First-principles data

HSE06 gives the complex formed by a Si vacancy and a F interstitial defect in 4H-CSi [P6<sub>3</sub>mc, no. 186] (4H polytype, charge 0, spin 3/2, on the hexagonal site of Si, about Cs symmetry, nucleus: F with 1 C at 1.44 Å, part of the defect, 2.45 Å from the atom with the most spin) (remark: a state with opposed spins is lower; not HSE06's ground state; in a test radical the isotropic part was over 25% off the all-electron value) a ¹⁹F principal hyperfine coupling constant (smallest in magnitude) of 324 MHz, a middle-magnitude ¹⁹F HFC tensor principal component of 372 MHz, a ¹⁹F principal hyperfine coupling constant (largest in magnitude) of 379 MHz and a core contribution to the ¹⁹F Fermi-contact hyperfine coupling of -26.6 MHz.

HSE06 gives the complex formed by B substituting for Si and F substituting for O in low quartz (O<sub>2</sub>Si) (charge -1, spin 1/2, about C1 symmetry, nucleus: F with 1 B at 1.48 Å, part of the defect, 2.1 Å from the atom with the most spin) (remark: this charge is never the stable one; in a test radical the isotropic part was over 25% off the all-electron value) a ¹⁹F principal hyperfine coupling constant (smallest in magnitude) of 908 MHz, a middle-magnitude ¹⁹F HFC tensor principal component of 909 MHz, a ¹⁹F principal hyperfine coupling constant (largest in magnitude) of 1269 MHz and a core contribution to the ¹⁹F Fermi-contact hyperfine coupling of -63.6 MHz.

HSE06 predicts that F substituting for O in cubic O<sub>3</sub>Y<sub>2</sub> (charge 0, spin 1/2, about C1 symmetry, nucleus: F with 4 Y at 2.33 to 2.60 Å, part of the defect, 2.6 Å from the atom with the most spin) (remark: this charge is never the stable one; in a test radical the isotropic part was over 25% off the all-electron value) has a ¹⁹F principal hyperfine coupling constant (smallest in magnitude) of 70.6 MHz, a middle-magnitude ¹⁹F HFC tensor principal component of 70.9 MHz, a ¹⁹F principal hyperfine coupling constant (largest in magnitude) of 86.1 MHz and a core contribution to the ¹⁹F Fermi-contact hyperfine coupling of -1.53 MHz.

HSE06 predicts that the complex formed by As at a substitutional site and a F interstitial defect in diamond cubic Si [Fd-3m, no. 227] (charge +1, spin 1/2, about Cs symmetry, nucleus: F with 2 Si at 1.73 to 1.84 Å, part of the defect, 1.84 Å from the atom with the most spin) (remark: this charge is never the stable one; probably depends on the cell's size; rough, as it's sensitive to the k-mesh; in a test radical the isotropic part was over 25% off the all-electron value) has a ¹⁹F principal hyperfine coupling constant (smallest in magnitude) of 238 MHz, a middle-magnitude ¹⁹F HFC tensor principal component of 239 MHz, a ¹⁹F principal hyperfine coupling constant (largest in magnitude) of 258 MHz and a core contribution to the ¹⁹F Fermi-contact hyperfine coupling of 2.26 MHz.

HSE06 gives the complex formed by F substituting for O and a F interstitial defect in bixbyite In<sub>2</sub>O<sub>3</sub> [Ia-3, no. 206] (charge +1, spin 1/2, about C1 symmetry, nucleus: F with 3 In at 2.16 to 2.31 Å, 1 O at 2.39 Å and 1 F at 2.41 Å, part of the defect, 2.39 Å from the atom with the most spin) (remark: in a test radical the isotropic part was over 25% off the all-electron value) a ¹⁹F principal hyperfine coupling constant (smallest in magnitude) of -39.3 MHz, a middle-magnitude ¹⁹F HFC tensor principal component of -40.5 MHz, a ¹⁹F principal hyperfine coupling constant (largest in magnitude) of 161 MHz and a core contribution to the ¹⁹F Fermi-contact hyperfine coupling of -45.8 MHz.

HSE06 predicts that F substituting for O in α-Al<sub>2</sub>O<sub>3</sub> [R-3c, no. 167] (charge 0, spin 1/2, about C2 symmetry, nucleus: F with 2 Al at 1.78 Å, part of the defect, 2.5 Å from the atom with the most spin) (remark: this charge is never the stable one; in a test radical the isotropic part was over 25% off the all-electron value) has a ¹⁹F principal hyperfine coupling constant (smallest in magnitude) of 1975 MHz, a middle-magnitude ¹⁹F HFC tensor principal component of 1982 MHz, a ¹⁹F principal hyperfine coupling constant (largest in magnitude) of 2363 MHz and a core contribution to the ¹⁹F Fermi-contact hyperfine coupling of -43.8 MHz.